Computed values

reaction NH3* + F* → NH2* + HF* on the Al/Ir-terminated IrAl(110) surface by r2SCAN+rVV10//rev-vdW-DF2 (remark: not checked against measurements) => reaction energy (each species adsorbed separately) 0.79 eV
amorphous Al2O3 with 7.2 OH per nm², reaction O-H* + AlMe2(OiPr) → O-AlMe2* + iPrOH (AlMe2(OiPr) = isopropoxodimethylaluminium), 1.11 nm² cell by optB88-vdW//r2SCAN+rVV10 (remark: not checked against measurements; includes a surface proton's move; one patch of a glass that a learned potential made; the slab has a lower form) => reaction energy (from the separated reactants to the adsorbed products) -2.42 eV, reaction energy (from the separated reactants to the separated products) -1.71 eV, desorption energy of the gaseous product 0.71 eV
reaction C2H6* → 2 CH3* on Mo/N-terminated β-Mo2N(001) by rev-vdW-DF2 (remark: not checked against measurements) => reaction energy (each species adsorbed separately) 0.00 eV
HCOOH* → COOH* + H* on Mo(110) already carrying 2.7 × 10¹⁴ CH2CHCH2/cm², surface cell area 1.12 nm² by optB88-vdW//rev-vdW-DF2 (remark: not checked against measurements) => reaction energy (each species adsorbed separately) -0.66 eV
bare (111) face of iridium, reaction MoCl5 → MoCl4* + Cl*, 1.02 nm² supercell by optB88-vdW//r2SCAN+rVV10 (remark: not checked against measurements) => reaction energy (from the separated reactants to the adsorbed products) -3.50 eV
Al(111) with 0.9×10¹⁴ cm⁻² F adsorbed on the terrace, etch step *AlF2 + *F → AlF3(g) (the Al is an adatom, and takes F from the terrace), 1.10 nm² surface cell by r2SCAN+rVV10 (remark: not checked against measurements) => reaction energy (to the separated products) 0.76 eV, reaction energy (to the adsorbed products, before desorption) -0.83 eV, desorption energy of the gaseous product 1.58 eV
Ru(0001) with 8.9 O per nm² on its terrace, etch step *RuO3 + *O → RuO4(g) (the Ru is an adatom, and takes O from the terrace), 1.01 nm² cell by RPBE//r2SCAN+rVV10 (remark: not checked against measurements) => reaction energy (to the separated products) 2.22 eV, reaction energy (to the adsorbed products, before desorption) 1.04 eV, desorption energy of the gaseous product 1.18 eV, reaction energy (to the adsorbed product in its lowest form found) 1.02 eV, desorption energy of the gaseous product (from its lowest adsorbed form found) 1.20 eV
reaction Al(dmap)(CH3)2* → Al(dmap)(CH3)* + CH3* on Cu(111), dmap: 1-dimethylamino-2-propoxide by optB88-vdW//rev-vdW-DF2 (remark: this method puts whole depositions too far uphill) => reaction energy (each species adsorbed separately) 0.20 eV